With DFT (PBEsol), we obtain for Mg2Cd3Te5 (space group I-4m2) (+1.6% uniaxial strain along [100]) (remark: doubtful) a mean clamped-ion dielectric constant of 7.326 and a n_avg (long-wavelength limit, mean over directions) of 2.707.
With DFT (PBEsol), we obtain for Hf4ZnAlO2 (space group P-6m2) (remark: doubtful: it relaxed to a cell whose proportions differ from the given one's by over 8%; without LO-TO splitting) a maximum zone-center phonon frequency (no LO-TO splitting) of 443 cm⁻¹.